B2 NiAl (Pm3̄m, #221), Al-site Cr by RPBE (remark: not checked against measurements) => trace of the relaxation volume tensor 1.0 Å³, local magnetic moment on the solute atom 2.8 Bohr magnetons, change in total magnetic moment due to the defect 3.3 Bohr magnetons, biaxial strain coefficient of the formation energy, (001) plane, tensile strain positive -7 meV/%, strain derivative of the defect formation energy under uniaxial tension along [100] -2 meV/%
the gas-phase dissociative ionization e⁻ + ZrOF2 → ZrOF + F⁺ + 2 e⁻ by CCSD(T)//ωB97X-D3(BJ) (remark: not checked against measurements) => thermochemical onset at 0 K 23.84 eV
theta-Al₂O₃, aluminum–oxygen divacancy, charge +1, spin 1, on the Al site with 4 O at a mean 1.77 Å and the O site with 3 Al at a mean 1.83 Å, about C1 symmetry, nucleus: O with 2 Al at 1.89 to 1.90 Å, with the most spin by HSE06 hybrid DFT => smallest-magnitude principal value of the ¹⁷O hyperfine tensor 43.1 MHz, ¹⁷O principal hyperfine coupling constant (middle by magnitude) 43.8 MHz, oxygen-17 hyperfine interaction tensor eigenvalue farthest from zero -157 MHz, core-polarization contribution to the ¹⁷O isotropic hyperfine coupling constant 56.0 MHz
Si, Se on a lattice site, charge +1, spin 1/2, about Td symmetry, nucleus: Si with 3 Si at 2.34 Å and 1 Se at 2.53 Å, with the most spin, mean of 4 alike by HSE06 hybrid DFT (remark: the isotropic part lacks core polarization) => smallest-magnitude principal value of the ²⁹Si hyperfine tensor -9.42 MHz, median-magnitude eigenvalue of A(²⁹Si) -9.42 MHz, ²⁹Si A-tensor eigenvalue of greatest magnitude -47.0 MHz
the gas-phase dissociative electron attachment e⁻ + C2HF3 → C2F3 + H⁻, parent molecule: trifluoroethylene by B2GP-PLYP-D3(BJ)//ωB97X-D3(BJ) (remark: not checked against measurements) => thermochemical onset at 0 K 4.47 eV
Ge-H scission by F⁻(aq) (SiGe model cluster: Ge(SiH₃)₂F-H), 3 further explicit waters, etchant at 1 mol/L, associative path by PBE0-D3(BJ)/SMD//B3LYP-D4 (remark: this method missed its lab check; ωB97M-V's barriers for Ge and SiGe are far above those from measured etch rates) => Gibbs energy of activation at 25 °C taken as the largest increase from the reactants or any preceding minimum 143.9 kJ/mol, log10 of the Eyring rate constant per bond (s⁻¹) at 25 °C and 1 M etchant -12.4
cubic B1 N1 (F4̄3m, #216), vacancy on N's site, charge +3, no free-carrier scattering, 1e20 defects/cm³ by r2SCAN + T-matrix and Boltzmann transport (remark: this method missed its lab check on dopants that give free carriers; the defect's scattering is probably a little low; a lower structure may have been missed; this charge state may not be the stable one) => lattice thermal conductivity reduction at 300 K 59 %, thermal resistivity increment ΔW (300 K) 1.8 m K/kW
first transition state in the aqueous cleavage of the Si-O bond of Si(OH)3-OHf(OH)3 (a cluster model of a silicate of Hf) by OH⁻, 3 further explicit waters, etchant at 1 mol/L, associative path; at this point: Si-O forms by B3LYP-D4/C-PCM => r(Si–O_leaving) 1.680 Å, magnitude of the imaginary frequency ν‡ 183 cm-1, interatomic distance r(Si-O) for the developing bond 2.284 Å, attack angle relative to the bond to the leaving group 81 degrees